DFT results

[optB88-vdW] AlIn2Mg9 (#123), Cd at the Mg position (site 1 of 4), 1 in 36 (remark: doubtful: it includes the strain energy of another functional's geometry): substitution energy E_sub = -0.1 eV
[r2SCAN+rVV10] Cu2S4SnZn (#82), Ge at the Zn position, 1 in 4: theoretical largest gap near E_F = 0.252 eV, theoretical HOMO-LUMO gap = 0.252 eV